Computed values

Calculations on N8SiTi5 (space group I-4) with HSE06 yield a theoretical largest energy gap near the Fermi level of 2.143 eV and a theoretical energy gap between occupied and unoccupied states of 2.143 eV.
Calculations on In2SSe (space group P-3m1) with PBE+D3(BJ) yield a B0 of 30 GPa.
With r2SCAN, we obtain for C2Ge3Si3Sn2 (space group P1) an a-axis length of 3.729 Å, a b-axis length of 5.351 Å and a c of 9.920 Å.
With r2SCAN, we obtain for zinc-blende CdS (space group F-43m) a hole effective mass mh* harmonically averaged over directions of 0.348 m₀, a Hill shear modulus of 16.95 GPa, a Hill-averaged Young's modulus of 46.53 GPa, an elastic stiffness constant C11 of 72.89 GPa, an elastic stiffness constant C12 of 54.88 GPa and an elastic stiffness constant C44 of 25.84 GPa. In the lab, CdS (P63mc) shows a hole mass of 0.81 m_e (300 K) and a Young's modulus of 45 GPa. In the lab, CdS (hexagonal, P63mc) shows a shear modulus of 15 GPa (polycrystal, 293 K).
With PBE, we obtain for C14 zirconium dialuminide (space group P6_3/mmc) a mean density of states in a window of roughly ±0.4 eV centred on EF of 0.376 states/eV per atom.
With optB88-vdW, we obtain for the (010) surface plane of zirconium diphosphide (space group Pnma) (5.3 Å film) (remark: doubtful: it includes the strain energy of another functional's geometry) a surface energy of 1.46 J m⁻².
With PBE, we obtain for V_Si[0] (site 5 of 7) in C8Si7Sn (space group Pm) (32-atom cell, from the pure elements) an E_f of 6.15 eV.
With PBEsol, we obtain for a (010) film of O4SiSn (about 9 Å thick ({100} on the underlying tetragonal axes), with Se for the outermost O) an ionisation energy of 5.50 eV.
With AM05, we obtain for a neutral Zn vacancy in CaZn2Sb2 (space group P-3m1) (30-atom cell) a mean density of states in a window of roughly ±0.4 eV centred on EF of 0.196 states/eV per atom.
With PET-MAD-S 1.6 (machine-learned potential), we obtain for CaGa2Sb2 (space group R-3m) a lowest zone-centre optic mode frequency (negative when imaginary) of 59.56 cm-1.
With PBEsol, we obtain for a neutral Zr vacancy in HfZrO4 (space group P-4m2) (48-atom cell) a total spin moment per cell of 4 μ_B and a largest local magnetic moment (spin contribution) of 0.510 μ_B.
Calculations on TaWMoP3 (space group Amm2) with PBEsol yield a B0 of 236 GPa.